Calculated properties

1. RuNiSi (P3m1, no. 156), Co_Ni (next to 3 Ni, 6 Ru and 5 Si), 1 out of 12: PBEsol substitution energy E_sub 0.02 eV
2. Ca3As2P (P-62m, no. 189), La_Ca (site 2 of 2), 1 out of 18: r²SCAN substitution energy E_sub -0.40 eV
3. PbTiO3 (C2/c, no. 15), Sn_Pb (site 2 of 2), 1 out of 8: PBEsol substitution energy E_sub -0.22 eV
4. Al7N2As5 (Cm, no. 8), Te_As (site 3 of 3), 1 out of 10: SevenNet-0 (machine-learned potential) substitution energy E_sub 0.18 eV
5. Si8C7Ge (F-43m, no. 216), N_C (site 2 of 2), 1 out of 28: MACE-MPA-0 (machine-learned potential) substitution energy E_sub -0.13 eV
6. Rb2K2CdP2 (R-3m, no. 166), Sr_Rb, 1 out of 8: r²SCAN substitution energy E_sub -0.30 eV
7. Ti5Nb3CN7 (Cm, no. 8), Mo_Nb (site 2 of 2), 1 out of 6: r²SCAN substitution energy E_sub 1.54 eV
8. CdHg2S3 (Cc), P substituting for S (site 3 of 3), 1 in 18: r²SCAN substitution energy E_sub 1.71 eV